Compound  Space group  System  Functional  Remark  Theoretical HOMO-LUMO energy gap ΔE$_{HL}$ [eV]
In4GaAs2Sb3  Cm  neutral In vacancy (next to 1 As and 3 Sb), 30-atom cell  HSEsol  doubtful: the step to a band edge, which was taken from another method's bands, may not hold here  0.000